DFT results

theta-TaN (P-6m2), (11-20) surface, 5.9 Å film; DFT (PBEsol); workfunction 4.4 eV [experimental value: TaN (phase not stated): work function = 4.3 eV (film, approximate, gate metal)]
In3Ni2 (P-3m1), (0001) face, 10.6 Å thick film; DFT (LDA); workfunction 4.4 eV